DFT results

Formula	Space group	Case	Theory	Remark	Result
orthorhombic LaRuIrAsP	Imm2	-	r2SCAN+SOC	-	DOS within ~0.4 eV of EF 0.471 states/eV per atom; relative energy E_rel (reference: C2221 ordering) -5.346 meV per atom
rhombohedral Y3TiCo8	R3m	at 2.5 GPa	DFT (PBEsol)	doubtful: the average over energy may be far from the value at the Fermi level itself, and can even change the other way	DOS within ~0.4 eV of EF 1.349 states/eV per atom
monoclinic Ba5YO6	C2/m	-	DFT (r2SCAN)	-	DOS within ~0.4 eV of EF 0.175 states/eV per atom
orthorhombic Y10CdAg	Cmmm	-	DFT (PBEsol)	-	DOS within ~0.4 eV of EF 1.405 states/eV per atom; relative energy E_rel (reference: I4/mmm ordering) -0.772 meV per atom
orthorhombic Au3Ga	Pnma	-	optB88-vdW	-	DOS within ~0.4 eV of EF 0.240 states/eV per atom
IrNi7Ge4	P-3m1	-	DFT (r2SCAN)	-	DOS within ~0.4 eV of EF 0.531 states/eV per atom
rhombohedral Mo3AsP2	R32	R32 order with 42% unlike pairs	LAK	-	DOS within ~0.4 eV of EF 0.390 states/eV per atom
orthorhombic Ti2W10Al3Cu	Fmm2	+4.5% biaxial strain in the (001) plane	vdW-DF-C09	-	DOS within ~0.4 eV of EF 0.803 states/eV per atom
orthorhombic Ti12CO3N2	Cmm2	at 7.5 GPa	HSE03	-	DOS within ~0.4 eV of EF 0.406 states/eV per atom
C4N5S3	P-1	+2% biaxial strain in the (100) plane, other dimensions held	rVV10	-	DOS within ~0.4 eV of EF 0.188 states/eV per atom; E_strain 1.579 meV per atom; average in-plane normal stress (+ tensile, − compressive) 0.842 GPa
Hg5SnSTeSe4	Cm	-	DFT (PBEsol)	-	DOS within ~0.4 eV of EF 0.281 states/eV per atom
trigonal AgPtB	P-3m1	-3% uniaxial strain along [11-20]	hybrid DFT (HSE06)	doubtful: the cells may differ in a second way, such as a distortion that only some of them made, so their differences needn't come from the stated change	DOS within ~0.4 eV of EF 0.307 states/eV per atom